Calculated properties

* VNF in Cmmm, on the lattice of NbNF: GGA-PBEsol near-Fermi-level density of states (DOS, window half-width ≈ 0.2 eV) 0.553 states/eV per atom, electron spin polarization in an energy window around E_F 99.97 %
* CaCdPI in Pmm2, at 1 GPa: GGA-PBE lattice parameter a 4.496 Å, b-axis length 4.719 Å, lattice parameter c 6.776 Å, D_calc 3.585 g/cm3, mean nearest-neighbour (NN) spacing 2.694 Å
* ZrTi6N7 in C2/m, +0.8% biaxial strain in the (001) plane: GFN1-xTB (tight binding) strain energy per atom 1.997 meV/atom, half-trace of the in-plane stress tensor (compression negative) 3.311 GPa
* Sn2TiTaO6 in Pmm2, +1% biaxial strain in the (001) plane: GGA-PBEsol volume per atom 12.9 Å³/atom
* AgSn in R-3m, on the lattice of AgAl: GGA-PBEsol near-Fermi-level density of states (DOS, window half-width ≈ 0.2 eV) 0.303 states/eV per atom
* GeSi2C2Sn in Imm2, at 9 GPa: r²SCAN near-Fermi-level density of states (DOS, window half-width ≈ 0.2 eV) 0.216 states/eV per atom
* Sn3As4 in I-43d, at 20 GPa: GGA-PBEsol near-Fermi-level density of states (DOS, window half-width ≈ 0.4 eV) 0.526 states/eV per atom
* Ca3Ag3SbPAs in P-6, +1% biaxial strain in the (0001) plane, other dimensions held: GGA-PBEsol strain energy per atom 1.897 meV/atom, half-trace of the in-plane stress tensor (compression negative) 1.474 GPa